First-principles data

[r²SCAN+rVV10] F-43m DyNiSb(110) on Fm-3m Mg2Ge(110): work of interfacial separation = 1.81 J/m², shortest nearest-neighbour distance across the interface = 2.43 angstrom, interface dipole = -0.0226 eV
[r²SCAN+rVV10] I4/mcm Ni2B(101) on C2/c LuNbO4(110), fit 2 (remark: this method failed a lab check: work of separation): work of interfacial separation = 1.34 J/m²
[r²SCAN+rVV10] Au(100) (Fm-3m) with a VIr3(100) (Pm-3m) overlayer, lattice match 2: work of interfacial separation = 4.09 J/m², shortest nearest-neighbour distance across the interface = 2.65 angstrom, work function of VIr3 minus that of Au = 0.00853 eV
[r²SCAN+rVV10] LiZn(111) (Fd-3m) with a Ta2C(0001) (P-3m1) overlayer, lattice match 3: work of interfacial separation = 2.86 J/m², shortest nearest-neighbour distance across the interface = 2.67 angstrom, work function of Ta2C minus that of LiZn = 2.07 eV
[r²SCAN+rVV10] PrOBr(001) (P4/nmm) with an YCuO2(11-20) (P63/mmc) overlayer: work of interfacial separation = 0.360 J/m², shortest nearest-neighbour distance across the interface = 3.05 angstrom, interface dipole = 0.0174 eV
[r²SCAN+rVV10] GaAs(110) (F-43m) with an Al2O3(100) (C2/m) overlayer, lattice match 2: work of interfacial separation = 0.302 J/m², shortest nearest-neighbour distance across the interface = 3.05 angstrom, interface dipole = 0.368 eV
[r²SCAN+rVV10] R-3c InF3(01-12) on P63/mmc WSe2(0001): work of interfacial separation = 0.307 J/m², shortest nearest-neighbour distance across the interface = 2.99 angstrom, interface dipole = 0.228 eV
[r²SCAN+rVV10] BeSe(110) (F-43m) with a Sc2Te3(001) (Fddd) overlayer: work of interfacial separation = 0.186 J/m², shortest nearest-neighbour distance across the interface = 2.59 angstrom, interface dipole = 0.0996 eV
[r²SCAN+rVV10] Sb2S3(100) (Pnma) with a TiIr3(110) (Pm-3m) overlayer, lattice match 2 (remark: this method failed a lab check: work of separation): work of interfacial separation = 2.57 J/m²
[r²SCAN+rVV10] BN(110) (F-43m) with a PtO2(010) (Pnnm) overlayer: work of interfacial separation = 1.96 J/m², shortest nearest-neighbour distance across the interface = 1.43 angstrom, interface dipole = 0.951 eV
[r²SCAN+rVV10] HfO2(110) (Fm-3m) with a La2O3(0001) (P-3m1) overlayer, lattice match 2: work of interfacial separation = 2.36 J/m², shortest nearest-neighbour distance across the interface = 2.00 angstrom, interface dipole = -0.397 eV
[r²SCAN+rVV10] IrGe(011) (Pnma) with a Pt(111) (Fm-3m) overlayer: work of interfacial separation = 3.17 J/m², shortest nearest-neighbour distance across the interface = 2.33 angstrom, work function of Pt minus that of IrGe = 1.06 eV
[r²SCAN+rVV10] Si(110) (Fd-3m) with a ZnAl2Se4(100) (I-4) overlayer, lattice match 3: work of interfacial separation = 1.22 J/m², shortest nearest-neighbour distance across the interface = 2.28 angstrom, interface dipole = 1.23 eV
[r²SCAN+rVV10] GaAs(100) (F-43m) with a Cs2S3(010) (Cmc21) overlayer: work of interfacial separation = 0.558 J/m², shortest nearest-neighbour distance across the interface = 2.32 angstrom, interface dipole = -2.40 eV
[r²SCAN+rVV10] Ru2B3(10-12) (P63/mmc) with an In(101) (I4/mmm) overlayer, lattice match 4: work of interfacial separation = 2.41 J/m², shortest nearest-neighbour distance across the interface = 2.41 angstrom, work function of In minus that of Ru2B3 = -1.03 eV
[r²SCAN+rVV10] P4/mmm TiAl(101) on F-43m BN(110) (remark: this method failed a lab check: work of separation): work of interfacial separation = 2.61 J/m²
[r²SCAN+rVV10] Fm-3m Au(100) on P4/nmm LaSF(001), fit 2 (remark: this method failed a lab check: work of separation): work of interfacial separation = 0.965 J/m²
[r²SCAN+rVV10] Pm-3m ScPt3(110) on Fm-3m CaF2(110) (remark: this method failed a lab check: work of separation): work of interfacial separation = 1.41 J/m²
[r²SCAN+rVV10] La2BiO2(103) (I4/mmm) with a Pt(110) (Fm-3m) overlayer, lattice match 3: work of interfacial separation = 2.35 J/m², shortest nearest-neighbour distance across the interface = 2.09 angstrom, work function of Pt minus that of La2BiO2 = 1.86 eV
[r²SCAN+rVV10] P-62m Yb3Si5(10-10) on Pnma LaAsTe(101) (remark: this method failed a lab check: work of separation): work of interfacial separation = 1.27 J/m²
[r²SCAN+rVV10] CuGaS2(101) (I-42d) with a K3As(10-10) (P63/mmc) overlayer: work of interfacial separation = 0.974 J/m², shortest nearest-neighbour distance across the interface = 2.34 angstrom, interface dipole = -2.12 eV
[r²SCAN+rVV10] Al2O3(0001) (R-3c) with a SrMg2Sb2(0001) (P-3m1) overlayer: work of interfacial separation = 2.18 J/m², shortest nearest-neighbour distance across the interface = 2.23 angstrom, interface dipole = 0.972 eV
[r²SCAN+rVV10] LiF(100) (Fm-3m) with a LiBr(100) (Fm-3m) overlayer: work of interfacial separation = 0.201 J/m², shortest nearest-neighbour distance across the interface = 2.47 angstrom, interface dipole = 1.26 eV
[r²SCAN+rVV10] NiSi(001) (Pnma) with an YH2(111) (Fm-3m) overlayer, lattice match 4: work of interfacial separation = 2.21 J/m², shortest nearest-neighbour distance across the interface = 1.64 angstrom, work function of YH2 minus that of NiSi = -1.85 eV
[r²SCAN+rVV10] Nd2O2S(0001) (P-3m1) with a NiSi(001) (Pnma) overlayer (remark: this method failed a lab check: work of separation): work of interfacial separation = 1.57 J/m²
[r²SCAN+rVV10] CdSe(110) (F-43m) with a Rb2TeCl6(110) (Fm-3m) overlayer: work of interfacial separation = 0.351 J/m², shortest nearest-neighbour distance across the interface = 2.47 angstrom, interface dipole = -0.737 eV
[r²SCAN+rVV10] I41/a BaAu2O4(110) on Pm-3m RbAu(110): work of interfacial separation = 1.91 J/m², shortest nearest-neighbour distance across the interface = 2.08 angstrom, interface dipole = 3.17 eV
[r²SCAN+rVV10] F-43m GaN(111)A on P-3m1 SrMg2N2(0001), fit 2: work of interfacial separation = 2.33 J/m², shortest nearest-neighbour distance across the interface = 2.10 angstrom, interface dipole = 1.54 eV
[r²SCAN+rVV10] HgF2(111) (Fm-3m) with a RuSi(100) (P213) overlayer: work of interfacial separation = 1.98 J/m², shortest nearest-neighbour distance across the interface = 1.66 angstrom, interface dipole = -1.44 eV
[r²SCAN+rVV10] Ca(111)–rock salt-structured TaC(110) interface: work of separation (WoS) = 3.36 J/m², work of adhesion (capped at twice the metal surface energy) = 1.12 J/m², equilibrium contact angle = 0 °, metal–substrate distance = 1.86 angstrom
[r²SCAN+rVV10] BN(0001) (P63/mmc) with a ThN(100) (Fm-3m) overlayer (remark: this method failed a lab check: work of separation): work of interfacial separation = 0.596 J/m²
[r²SCAN+rVV10] PbTiO3(100) (P4mm) with a Fe3Si(100) (Fm-3m) overlayer (remark: this method failed a lab check: work of separation): work of interfacial separation = 2.93 J/m²